r²SCAN gives Li₂CaPbCl₆ (space group R3, #146) (under uniaxial strain of +1.5% in the [0001] direction) an electron effective mass m* of 1.12 mₑ.
DD-r2SCANH gives LuNbO₄ (space group I4₁/amd, #141) a calculated bandgap energy of 6.63 eV.
PBEsol predicts that NbW₂AgAl₅ (space group C2, #5) (+0.5% biaxial strain parallel to (100)) (remark: doubtful: it relaxed to a cell whose proportions differ from the given one's by over 8%) has an average volume per atom of 15.9 A^3/atom.
PET-OMat-S (machine-learned potential) gives BaCo₂Si (space group P6₃/mmc, #194) (-2.4% biaxial strain parallel to (0001)) a total energy per atom referenced to zero strain of 15.47 meV per atom and a mean in-plane stress σ_∥ (positive = tensile) of -5.122 GPa.
AM05 predicts that LuCuBi2 (space group P4/nmm) (remark: doubtful: it includes the strain energy of another functional's geometry) has a formation energy of -0.28 eV/atom.
HSE06 gives ordered SnSe₀.₅S₁.₅ (space group Pmc2₁, #26) a calculated bandgap energy of 0.00 eV.
SCAN predicts that MgBeSnPbAs₄ (space group C2, #5) (remark: doubtful: it includes the strain energy of another functional's geometry) has a formation energy of -0.21 eV/atom.
PBEsol gives Zr₄Ir₂Co (space group R3̄m, #166) (-2% biaxial strain parallel to (0001)) an a-axis length of 4.444 Å, a unit cell dimension c of 22.78 Å, a density ρ of 10.34 g cm⁻³, a nearest-neighbor distance averaged over all atoms of 2.734 Å, a minimum distance from Ir to its nearest neighbors of 2.718 Å and a largest Ir–ligand distance in the first coordination shell of 2.845 Å.
LDA predicts that Hf5Ta (space group P-62m) (remark: doubtful: it includes the strain energy of another functional's geometry) has a formation energy of 0.12 eV/atom.
SevenNet-0 (machine-learned potential) gives ordered CdS₀.₅Se₀.₅ (space group R3̄m, #166) (+1.5% shear deformation between [11̄00] and [112̄0]) a total energy per atom referenced to zero strain of 0.360 meV per atom and a σ_shear of 0.345 GPa.
PBEsol predicts that ZnSe (space group R3m, #160) (+1.5% biaxial strain parallel to (0001)) has an electron effective mass m* of 0.09 mₑ. In the lab, unstrained ZnSe (F-43m) shows an electron mass of 0.16 m_e (zone-centre band edge, estimated for 0 K).
PET-OMat-S (machine-learned potential) predicts that Mn₃Pd₂Ni (space group Imma, #74) has a formation energy of -0.13 eV/atom.
PBEsol predicts that KNaPuCl₆ (space group Cm, #8) (+2% biaxial strain parallel to (001)) has a maximum local spin moment of 4.280 Bohr magnetons, a total energy per atom referenced to zero strain of 0.317 meV per atom and a mean in-plane stress σ_∥ (positive = tensile) of 0.188 GPa.
MACE-MPA-0 (machine-learned potential) gives AgPbI3 (space group Cmcm) (remark: without LO-TO splitting) an ω_max(Γ) of 111 cm-1.
PBEsol gives gamma-Ni₂SiO₄ (under uniaxial strain of -1.5% in the [111] direction) (remark: doubtful: two programs disagree under PBEsol) a calculated bandgap energy of 0.73 eV.
rev-vdW-DF2 gives Sc₂Te₂S (space group R3̄m, #166) a calculated bandgap energy of 0.00 eV.
r²SCAN gives GdAgOSe (space group P4/nmm, #129) a directionally averaged hole effective mass (harmonic mean) of 0.496 mₑ and a maximum local spin moment of 6.920 Bohr magnetons.
MACE-MPA-0+D3(BJ) (machine-learned potential) gives CdGePSb (space group Pc, #7) (P1 site ordering, fraction of unlike pairs = 50%) a polycrystalline shear modulus in the Voigt-Reuss-Hill approximation of 10.90 GPa, an isotropic Young's modulus in the Voigt–Reuss–Hill (VRH) scheme of 30.15 GPa, a maximum phonon frequency at Γ (simulation cell) of 305.2 cm-1, a total-energy difference E − E(ordered I212121) of 3.382 meV per atom, a ν_VRH of 0.384 and a speed of sound (longitudinal, polycrystalline) of 3.277 km/s.
PET-OMat-S (machine-learned potential) predicts that TaTi₂Si₃C₆ (space group P3m1, #156) has an average volume per atom of 12.1 A^3/atom.
HISS gives Sr2Y4Au4ZnAgIn6 (space group Imm2) a calculated bandgap energy of 0.00 eV.
PBEsol gives AlGaS₂Te (space group P4₃, #78) an average volume per atom of 25.0 A^3/atom.
PBEsol+SOC predicts that VTi₂ (space group Fd3̄m, #227) has a density of states N(E) averaged over approximately E_F ± 0.2 eV of 2.142 states/eV per atom, a maximum local spin moment of 0.472 Bohr magnetons and a maximum absolute local orbital moment of 0.005 Bohr magnetons.
PET-OMat-S (machine-learned potential) predicts that ordered Hf₀.₅Zr₀.₅O₂ (space group P4̄m2, #115) (-1.2% biaxial strain parallel to (001)) has a total energy per atom referenced to zero strain of 5.753 meV per atom and a mean in-plane stress σ_∥ (positive = tensile) of -6.831 GPa.
SevenNet-l3i5 (machine-learned potential) gives Cu3Ag (space group Pmm2) a polycrystalline shear modulus in the Voigt-Reuss-Hill approximation of 31.40 GPa, an isotropic Young's modulus in the Voigt–Reuss–Hill (VRH) scheme of 86.94 GPa, a ν_VRH of 0.384, a speed of sound (longitudinal, polycrystalline) of 4.259 km/s, a speed of sound (shear waves, polycrystal) of 1.846 km/s and a θ_D from elastic constants of 261.1 K.